formula & space group & case & method & electron affinity χ [eV] \\
\hline
beta-B2O3 & Cmc2_1 & (010) surface plane, 6.9 Å film & r2SCAN meta-GGA & 0.97 \\